NpAl2 [Fd-3m]
functional: r²SCAN
computed band-gap energy: 0.00 eV
measured: band gap = 0 eV (MgCu2 type, metallic, no gap)

zircon-type LuPO4
functional: HSE
computed band-gap energy: 8.03 eV
measured: band gap = 8.27 eV (approximate)